Relaxed structures from a DFT study of the aqueous cleavage of the Si-C bond of SiF3-C6H5 (a cluster model of a low-k film, as made or after a plasma) by acid hydrolysis with H3O⁺; 3 further explicit waters

They can include metastable forms and fragments. Learned potentials proposed many of the starting structures.

The reactants' complex (6 C, 3 F, 14 H, 4 O and 1 Si atoms, charge +1, singlet), relaxed in B3LYP-D4 in a continuum of water:
28
pbc="F F F"
F 1.066 3.392 -0.65
Si -0.234 2.594 -0.193
F -1.097 3.669 0.625
F -1.137 2.337 -1.489
C 0.103 1.129 0.837
C -0.975 0.409 1.39
C -0.738 -0.68 2.232
C 0.577 -1.059 2.532
C 1.655 -0.353 1.984
C 1.421 0.736 1.14
O 1.293 0.808 -2.104
O -2.681 -0.254 -1.614
O -0.331 -1.194 -2.095
O 0.302 -2.891 -0.277
H -2.006 0.7 1.174
H -1.579 -1.232 2.657
H 0.762 -1.905 3.198
H 2.68 -0.649 2.218
H 2.27 1.281 0.722
H 1.452 1.158 -2.995
H 2.173 0.599 -1.751
H 0.329 -0.415 -2.093
H -2.595 0.714 -1.629
H -2.96 -0.461 -0.706
H -1.262 -0.828 -1.878
H -0.06 -1.858 -1.363
H 1.16 -3.313 -0.448
H 0.411 -2.435 0.576

The products' complex (6 C, 3 F, 14 H, 4 O and 1 Si atoms, charge +1, singlet), relaxed in B3LYP-D4 in a continuum of water:
28
pbc="F F F"
F 0.465 -3.329 -0.979
Si -0.718 -2.995 0.022
F -1.771 -4.169 -0.17
F -0.156 -3.126 1.499
C 1.645 1.439 1.596
C 1.956 0.08 1.74
C 2.048 -0.739 0.608
C 1.823 -0.203 -0.665
C 1.511 1.154 -0.809
C 1.427 1.976 0.319
O -1.88 1.978 -0.885
O -1.375 -1.582 -0.281
O -1.461 0.532 1.24
O -1.505 0.124 -2.484
H 2.131 -0.338 2.734
H 2.308 -1.795 0.72
H 1.892 -0.844 -1.547
H 1.337 1.571 -1.804
H 1.186 3.037 0.207
H -1.742 1.513 0.007
H -1.172 2.643 -0.975
H 1.583 2.083 2.478
H -1.45 -0.636 -1.863
H -1.402 -0.81 0.368
H -0.586 0.733 1.623
H -2.092 0.535 1.979
H -2.277 -0.049 -3.048
H -1.726 1.219 -1.631

An intermediate (6 C, 3 F, 14 H, 4 O and 1 Si atoms, charge +1, singlet), relaxed in B3LYP-D4 in a continuum of water:
28
pbc="F F F"
F 2.438 -2.526 1.481
Si 1.231 -1.393 1.67
F 0.219 -2.472 2.339
F 2.168 -0.44 2.59
C 0.974 -0.94 -0.105
C 1.685 0.125 -0.687
C 1.455 0.494 -2.017
C 0.509 -0.198 -2.783
C -0.196 -1.268 -2.219
C 0.036 -1.636 -0.89
O -2.502 -0.366 0.797
O -1.505 1.579 -0.544
O 0.181 2.405 1.203
O -0.184 -0.104 2.23
H 2.421 0.682 -0.101
H 2.013 1.326 -2.455
H 0.327 0.093 -3.821
H -0.931 -1.815 -2.815
H -0.53 -2.469 -0.463
H -2.595 -1.204 0.313
H -3.372 -0.187 1.193
H -1.945 0.779 -0.071
H -1.027 1.242 -1.328
H -0.807 1.964 0.107
H -0.081 3.202 1.694
H 1.076 2.579 0.865
H -1.07 -0.287 1.828
H 0.013 0.836 1.987

An intermediate (6 C, 3 F, 14 H, 4 O and 1 Si atoms, charge +1, singlet), relaxed in B3LYP-D4 in a continuum of water:
28
pbc="F F F"
F -1.413 -1.517 -2.697
Si -0.705 -0.077 -2.143
F 0.12 1.455 -1.779
F -1.623 0.784 -3.189
C -1.232 -0.284 -0.367
C -1.875 0.739 0.352
C -2.195 0.581 1.705
C -1.858 -0.602 2.371
C -1.219 -1.634 1.672
C -0.922 -1.479 0.313
O 2.836 -0.426 -1.145
O 0.829 -0.643 -2.609
O 1.099 2.26 0.386
O 1.843 -0.023 1.253
H -2.126 1.681 -0.143
H -2.701 1.387 2.243
H -2.095 -0.722 3.431
H -0.956 -2.563 2.185
H -0.428 -2.298 -0.217
H 2.506 -0.309 -0.195
H 3.344 0.372 -1.382
H 1.994 -0.491 -1.786
H 1.066 -0.593 1.413
H 0.824 -1.537 -2.988
H 0.678 1.977 -0.499
H 0.402 2.674 0.929
H 1.391 1.389 0.849
H 2.415 -0.102 2.035
